DFT results

Compound, Space group, Theory, Result
Ca4Mg3FeSi8O24, P1, r2SCAN+U, average QTAIM atomic volume of Ca 11.6 Å³; average QTAIM atomic volume of Mg 4.6 Å³; average QTAIM atomic volume of Fe 9.2 Å³; average QTAIM atomic volume of Si 2.8 Å³; average QTAIM atomic volume of O 14.6 Å³
Y2AgO2, "I4/mmm, #139", r2SCAN, average QTAIM atomic volume of Ag 35.0 Å³; average QTAIM atomic volume of Y 14.5 Å³; average QTAIM atomic volume of O 13.5 Å³
C14H13ClO4, "P-1, #2", r2SCAN+rVV10, average QTAIM atomic volume of C 9.1 Å³; average QTAIM atomic volume of H 6.3 Å³; average QTAIM atomic volume of O 16.1 Å³; average QTAIM atomic volume of Cl 28.7 Å³
MgInAl2, "P4mm, #99", r2SCAN, average QTAIM atomic volume of Mg 7.5 Å³; average QTAIM atomic volume of In 28.1 Å³; average QTAIM atomic volume of Al 21.4 Å³
CrNi2Ir, "I-4m2, #119", r2SCAN, average QTAIM atomic volume of Cr 9.2 Å³; average QTAIM atomic volume of Ni 10.7 Å³; average QTAIM atomic volume of Ir 17.1 Å³
Ba8PtAu4, "R-3m, #166", r2SCAN, average QTAIM atomic volume of Ba 43.4 Å³; average QTAIM atomic volume of Pt 45.6 Å³; average QTAIM atomic volume of Au 46.1 Å³
C14H10N6S4Zn, "P21212, #18", r2SCAN+rVV10, average QTAIM atomic volume of Zn 11.1 Å³; average QTAIM atomic volume of C 10.4 Å³; average QTAIM atomic volume of N 18.1 Å³; average QTAIM atomic volume of H 5.1 Å³; average QTAIM atomic volume of S 30.7 Å³
LaCo2Ru, R-3m, r2SCAN, average QTAIM atomic volume of La 23.1 Å³; average QTAIM atomic volume of Co 15.1 Å³; average QTAIM atomic volume of Ru 22.5 Å³
Cs4K2CuSi2O8, "P42/mnm, #136", r2SCAN+U, average QTAIM atomic volume of Cs 34.0 Å³; average QTAIM atomic volume of K 18.9 Å³; average QTAIM atomic volume of Cu 15.2 Å³; average QTAIM atomic volume of Si 3.0 Å³; average QTAIM atomic volume of O 17.5 Å³
MnGaSn2S5, "Cmc21, #36", r2SCAN+rVV10, average QTAIM atomic volume of Mn 11.0 Å³; average QTAIM atomic volume of Ga 11.9 Å³; average QTAIM atomic volume of Sn 22.5 Å³; average QTAIM atomic volume of S 25.6 Å³
gold(I) fluoride, "P21/m, #11", r2SCAN+rVV10, average QTAIM atomic volume of Au 17.8 Å³; average QTAIM atomic volume of F 11.4 Å³
hexagonal TlNiF3, "P63/mmc, #194", r2SCAN+U, average QTAIM atomic volume of Tl 24.8 Å³; average QTAIM atomic volume of Ni 8.7 Å³; average QTAIM atomic volume of F 12.5 Å³
C10H15As5Cu2FeI2, P-1, r2SCAN+rVV10, average QTAIM atomic volume of Fe 9.8 Å³; average QTAIM atomic volume of Cu 14.9 Å³; average QTAIM atomic volume of C 9.4 Å³; average QTAIM atomic volume of As 28.7 Å³; average QTAIM atomic volume of H 6.9 Å³; average QTAIM atomic volume of I 43.2 Å³
Ti2Ru3Sn, "P4/mmm, #123", r2SCAN, average QTAIM atomic volume of Ti 9.1 Å³; average QTAIM atomic volume of Ru 18.9 Å³; average QTAIM atomic volume of Sn 15.3 Å³
Sr5Si3F, I4/mcm, r2SCAN, average QTAIM atomic volume of Sr 21.4 Å³; average QTAIM atomic volume of Si 44.5 Å³; average QTAIM atomic volume of F 15.7 Å³
WO(AsO4), "C2/c, #15", r2SCAN+U, average QTAIM atomic volume of W 9.7 Å³; average QTAIM atomic volume of As 7.6 Å³; average QTAIM atomic volume of O 14.9 Å³
KCuTiTeSe2, "Cmcm, #63", r2SCAN+rVV10, average QTAIM atomic volume of K 21.3 Å³; average QTAIM atomic volume of Cu 13.8 Å³; average QTAIM atomic volume of Ti 10.4 Å³; average QTAIM atomic volume of Te 35.2 Å³; average QTAIM atomic volume of Se 33.5 Å³
C14H22, "P21/c, #14", r2SCAN+rVV10, average QTAIM atomic volume of C 9.5 Å³; average QTAIM atomic volume of H 6.9 Å³
Ba2Ga5Ge3, "Ibam, #72", r2SCAN, average QTAIM atomic volume of Ba 26.1 Å³; average QTAIM atomic volume of Ga 20.4 Å³; average QTAIM atomic volume of Ge 24.8 Å³
YPt5, "P6/mmm, #191", r2SCAN, average QTAIM atomic volume of Y 15.0 Å³; average QTAIM atomic volume of Pt 18.6 Å³
PtGa2Al6, "Immm, #71", r2SCAN, average QTAIM atomic volume of Pt 41.1 Å³; average QTAIM atomic volume of Ga 31.0 Å³; average QTAIM atomic volume of Al 9.6 Å³
Mn2AuC, "P63/mmc, #194", r2SCAN, average QTAIM atomic volume of Mn 9.5 Å³; average QTAIM atomic volume of Au 20.1 Å³; average QTAIM atomic volume of C 10.0 Å³
Pd2InS3, "P-3m1, #164", r2SCAN, average QTAIM atomic volume of Pd 16.3 Å³; average QTAIM atomic volume of In 19.5 Å³; average QTAIM atomic volume of S 20.7 Å³
SrCdBi2, "I4/mmm, #139", r2SCAN+rVV10, average QTAIM atomic volume of Sr 20.8 Å³; average QTAIM atomic volume of Cd 23.7 Å³; average QTAIM atomic volume of Bi 39.6 Å³
Pt2FeGa, P4/mmm, r2SCAN, average QTAIM atomic volume of Pt 18.1 Å³; average QTAIM atomic volume of Fe 10.2 Å³; average QTAIM atomic volume of Ga 10.8 Å³
LaCoSn2Bi, "P4/mmm, #123", r2SCAN+rVV10, average QTAIM atomic volume of La 22.4 Å³; average QTAIM atomic volume of Co 14.5 Å³; average QTAIM atomic volume of Sn 25.7 Å³; average QTAIM atomic volume of Bi 37.4 Å³
CaLaMg4, Imm2, r2SCAN, average QTAIM atomic volume of Ca 18.0 Å³; average QTAIM atomic volume of La 33.0 Å³; average QTAIM atomic volume of Mg 32.0 Å³
Rb4NaPu3O8, "C2/m, #12", r2SCAN+U, average QTAIM atomic volume of Rb 23.9 Å³; average QTAIM atomic volume of Na 8.8 Å³; average QTAIM atomic volume of Pu 17.5 Å³; average QTAIM atomic volume of O 16.1 Å³
La3Pd4Zn2, "C2/m, #12", r2SCAN, average QTAIM atomic volume of La 22.1 Å³; average QTAIM atomic volume of Pd 24.6 Å³; average QTAIM atomic volume of Zn 17.4 Å³
Hf8CN4, "R-3m, #166", r2SCAN, average QTAIM atomic volume of Hf 15.6 Å³; average QTAIM atomic volume of C 14.6 Å³; average QTAIM atomic volume of N 11.9 Å³
Au5Al, "Cmmm, #65", r2SCAN, average QTAIM atomic volume of Au 18.9 Å³; average QTAIM atomic volume of Al 7.8 Å³
ordered Cs2.5Rb0.5Bi, "P-6m2, #187", r2SCAN+rVV10, average QTAIM atomic volume of Cs 46.6 Å³; average QTAIM atomic volume of Rb 36.6 Å³; average QTAIM atomic volume of Bi 78.5 Å³